DFT results

- reduced-density amorphous InGaZnO4 (ρ = 5.53 g cm⁻³), Zn atom (bonded to 5 O; 3.50 Å from the defect) at an O vacancy holding one H (charge +1; as H on metal; the missing O was bonded to 2 In, 1 Ga and 1 Zn; nearest metals Ga at 1.8 Å, In at 2.2 Å, In at 2.6 Å, Zn at 3.6 Å and Zn at 3.7 Å): r²SCAN (remark: such values missed their lab check; a learned potential made the glass; includes a lasting rearrangement of the glass; the sign means little, as η is near 1) zinc-67 quadrupolar coupling C_Q -18.3 MHz, electric-field-gradient (EFG) asymmetry η 0.93